Simulation summary

AgCuIn2TeS3 (Cm) was studied in r2SCANh (remark: doubtful: it includes the strain energy of another functional's geometry), where its energy of mixing from AgCuIn2S4 and AgCuIn2Te4 in the I-42m structure equals 22.90 meV/atom.